First-principles data

nickel germanide (Pmmn, orthorhombic), (010) slab, 8.4 Å film | r2SCAN | electronic density of states near the Fermi level (within about 0.2 eV) 0.336 states/eV per atom